DFT results

1. [WF4(OH)(H2O)]- in aqueous media, octahedral, triplet: B3LYP-D4/C-PCM with no outer waters minimum W–F bond length 1.975 Å, longest W–F bond length 2.011 Å, bond length R(W–OH) 1.959 Å, W–O(H2O) bond length 2.200 Å